cubic Y₂O₃ (Ia3̄), yttrium vacancy, charge +2, spin 3/2, on the Y site with 6 O at a mean 2.28 Å, about C2 symmetry, nucleus: Y with 6 O at 2.23 to 2.32 Å, 2.28 Å from the atom with the most spin, mean of 2 alike by DD-PBE0 on HSE06 geometries (remark: the state is in doubt; the ground state is unsure; the isotropic part lacks core polarization) → A_iso(⁸⁹Y) 1.65 MHz, axial component b of the ⁸⁹Y hyperfine tensor (where A∥ = a + 2b) -0.32 MHz